Simulation summary

r2SCAN+rVV10 run on sphalerite-type BeO with Mg occupying 25% of the cation sublattice, fully relaxed, single Be36Mg12O48 SQS finished: mean Bader charge on Be atoms = 1.76 e, mean Bader charge on Mg atoms = 1.72 e, mean Bader charge on O atoms = -1.75 e
r2SCAN+rVV10 run on Be-doped m-HfO2 (P21/c), 3.12 cat% Be, with 1.56% compensating O vacancies, polar-phase (111) in-plane lattice, ε∥ = -2%, this phase in its lowest-energy epitaxial orientation, single quasirandom Hf31BeO63 supercell (remark: the monoclinic phase is strongly distorted) finished: mean Bader charge on Be atoms = 1.76 e, mean Bader charge on Hf atoms = 2.73 e, mean Bader charge on O atoms = -1.37 e